According to r2SCAN, the (110) surface of MnFePd2 (P4/mmm) has a WF of 4.32 eV.

At the r2SCAN level, a (20-1)-oriented Sc2CoSi2 surface (C2/m) shows a WF of 3.23 eV.

According to r2SCAN, the (112) surface of PaCo2 (I41/amd) has a WF of 3.94 eV.

According to r2SCAN, a (10-13)-oriented TiTaB4 surface (P6/mmm) has a WF of 4.19 eV.